crystal; system; functional; remark; harmonic wavenumber of the guest with the glass held still (7th highest mode) [cm-1]; harmonic wavenumber of the guest with the glass held still (8th highest mode) [cm-1]; harmonic wavenumber of the guest with the glass held still (9th highest mode) [cm-1]; harmonic wavenumber of the guest with the glass held still (10th highest mode) [cm-1]; harmonic wavenumber of the guest with the glass held still (11th highest mode) [cm-1]; harmonic wavenumber of the guest with the glass held still (12th highest mode) [cm-1]
normal-density SiO2 continuous random network generated by bond switching; one CH4 molecule, at one cell's bottleneck, in a ring of 10 Si and 10 O atoms, centred 2.54 Å from the nearest atom of the undisturbed glass, closest contact H to O 2.16 Å, at the transition state; r2SCAN+rVV10; the glass is a bond-switching model; 1350; 1340; 1320; 470; 330; 300